aminated m-HfO<sub>2</sub>(001) with 3.8 bridging NH<sub>2</sub>/nm² and 3.8 bridging OH/nm², F atom (bonded to 2 Hf of the surface) of reacted WF6 (split into F5H2NW (with NH2 from the slab, on Hf and O) and F (on Hf)), coverage = 0.95/nm2 by HSE06 ΔSCF on r²SCAN+rVV10 geometries (remark: not checked against measurements; the surface is metastable, as it has a lower form; other products may be lower) → core-level F 1s binding-energy shift (relative to F bonded to W in gaseous WF6) -4.26 eV
layered hexagonal Zn<sub>0.67</sub>Mg<sub>0.33</sub>O alloyed with Ca (8.33% of the cation sublattice), flat layers imposed, zero external stress, random alloy modelled by one Zn<sub>28</sub>Mg<sub>16</sub>Ca<sub>4</sub>O<sub>48</sub> SQS by r²SCAN (remark: not checked against measurements) → energy relative to the wurtzite phase 41.5 meV per formula unit
α-cristobalite SiO<sub>2</sub>(101) slab bearing 4.9 single silanols (≡Si-OH) per square nanometer of surface, band of the Hf-O stretch of OH bonded to Hf (mixed with the bend of OH bonded to Hf; the 2nd highest in wavenumber of 3 such; one mode per cell) at the reacting site before the step Hf-O-H* + ZnEt2 → Hf-O-ZnEt* + C2H6 (earlier: HfCl4 binds at O-H and loses Cl as HCl, then H2O replaces the grafted group's Cl with OH, releasing HCl (three times)), lateral cell size 1.6 nm² by r²SCAN+rVV10 → mean length of the stretching bonds 1.987 Å, Cartesian force constant between the bond's two atoms (along the bond) 17.2 eV/Å²
wurtzite AlN(0001) sandwiched between short-circuited Ru(0001) electrodes, 8 cation planes thick, hcp Ru strained to fit the film, abrupt single-domain model, with 1/3 N added for each outermost cation at its top interface, polarized toward the top interface by PBEsol with a finer k-mesh on r²SCAN+rVV10 geometries (remark: not checked against measurements; includes any change in the interface's reconstruction) → energy change from the stoichiometric interface (relative to N2 at 0 K, uncorrected) -1.04 eV per N added
C-type yttria, Al on the Y site paired with Al on the Y site, most stable geometry for each charge state by HSE06 (remark: the supercell may bias an open shell's anisotropy; unreliable, as a carrier is only weakly bound; not checked against measurements) → transition level above the valence band top at a hydrostatic volume change of +1.5% (0/-1) 5.134 eV, transition level above the valence band top at +2% biaxial strain in the (001) plane in the most favourable orientation (0/-1) 5.124 eV, transition level above the valence band top at +1% strain under uniaxial stress along [110] in the most favourable orientation (0/-1) 5.194 eV
near-interfacial C-site Si in the SiO<sub>2</sub>/4H-SiC(1-100) system, in 4H-SiC, 1.0 Å from interface 2, site coordinated by 4 Si by r²SCAN (remark: one site in one model; one charge is only metastable; its rebonding leaves an atom further out short of a bond; the same calculation in HSE06 missed its lab check) → transition level above valence band of 4H-SiC (+2/+1) -0.47 eV
amorphous In-Zn oxide (In:Zn = 1:1), O atom (bonded to 3 In and 1 Zn; to 4 In without the defect; 3.82 Å from the defect) at an O vacancy holding two H (charge +2; as one H on metal and a hydroxyl; the missing O was bonded to 3 In; nearest metals In at 1.9 Å, In at 2.3 Å, In at 2.7 Å, Zn at 3.3 Å and Zn at 3.4 Å) by r²SCAN (remark: not checked against measurements; a learned potential made the glass; includes a lasting rearrangement of the glass; without the cell's charged background, about 0.2 eV higher per unit of positive charge; with the core hole its sign may differ) → initial-state O 1s binding-energy shift (relative to its element's mean in the defect-free film) 0.18 eV, initial-state O 1s binding-energy shift (relative to the same atom without the defect) -0.02 eV
magnesium-doped wurtzite ZnS (16.7% of cation sites), zero external stress, random alloy modelled by one Zn<sub>40</sub>Mg<sub>8</sub>S<sub>48</sub> SQS by r²SCAN (remark: not checked against measurements) → lattice constant a 3.843 Å, lattice constant c 6.287 Å
a-InZnO (In:Zn = 1:3), O atom (neighbours Zn at 1.96 Å (which has 4 O), Zn at 2.05 Å (4 O), Zn at 2.09 Å (4 O), In at 2.16 Å (6 O)), non-defective cell, melt-quench realization 6, spectrum broadened by 1 eV, photon energies calibrated using the experimental ZnO peak by r²SCAN with a full core hole (remark: not checked against measurements; a learned potential made the glass) → peak cross-section of the O K-edge absorption (1st of 3 peaks) 1.14 Mb, peak cross-section of the O K-edge absorption (2nd of 3 peaks) 0.57 Mb, peak cross-section of the O K-edge absorption (3rd of 3 peaks) 0.52 Mb
single O atom on a freestanding 1H-WSe<sub>2</sub> monolayer with one Se vacancy in the top surface by rev-vdW-DF2 on r²SCAN+rVV10 geometries (remark: barely checked against measurements; a lower site may be missing) → binding energy (at its deepest site, against the free atom, positive if bound) 7.58 eV, energy relative to ½ O2 (at its deepest site) -4.52 eV, energy relative to an adatom on the pristine sheet (at its deepest site) -4.87 eV
product complex of the gas-phase silylation MnCp2 + SiH4 → Mn(SiH3)Cp + CpH, sextet by ωB97X-D3(BJ) → Mn-C distance (bond that the reaction breaks) 2.76 Å, Mn-C Mayer bond order (bond that the reaction breaks) 0.34, H-Si distance (bond that the reaction breaks) 2.71 Å, H-Si Mayer bond order (bond that the reaction breaks) 0.00, Mn-Si distance (bond that the reaction forms) 2.51 Å, Mn-Si Mayer bond order (bond that the reaction forms) 0.90
clean (101) face of TiO<sub>2</sub> in the anatase structure, Zr atom (bonded to 4 Cl, and to 3 O of the surface) of intact adsorbed ZrCl4, coverage = 0.86/nm2 by HSE06 ΔSCF on r²SCAN+rVV10 geometries (remark: its lab check passed, but had no case like this; its calibration, in a metal, may not carry over; less sure for a transition metal in a compound) → core-level Zr 3d5/2 binding energy (from the vacuum level of the adsorbate-free surface, calibrated to one measured line) 187.70 eV